DFT results

| crystal | space group | theory | bulk modulus [GPa] |
|---|---|---|---|
| In5PSb4 | R3m | PBEsol | 46 |
| CdSc3O | Pm-3m | PBEsol | 107 |